Computed values

When SeS [P1] (P1 order with 33% unlike pairs) is calculated with PBE+D3(BJ), the D_calc is 3.884 g/cm3, the mean nearest-neighbour distance is 2.206 Å, the b-axis length is 6.316 Å and the c-axis length is 6.316 Å. When SeS (phase not stated) is measured, the density is 3.2 g/cm³. When Ru4GeSi3 [R3, rhombohedral] is calculated with DFT (LDA), the D_calc is 8.968 g/cm3, the mean nearest-neighbour distance is 2.384 Å, the cell length a is 6.623 Å, the c-axis length is 8.205 Å and the average of the 13 shortest interatomic distances from the Ru site is 2.689 Å.